Simulation summary

Task: estimate the r²SCAN+rVV10 result for NiTiTe2 [Pmna].
Answer: unscreened plasma energy of free electrons 1.82 eV, least unscreened plasma energy over polarisations 0.96 eV, lowest plasmon 17.83 eV, sunlight absorbed by an opaque piece 57 %, daylight through a 10 nm film 33 % and width of hyperbolic range 0.00 eV

Q: What does r2SCAN meta-GGA give for K2GeF8 [C2/m]?
A: The energy above hull is 20 meV/atom, the cohesive energy is 3.59 eV/atom and the density is 2.94 g/cm³.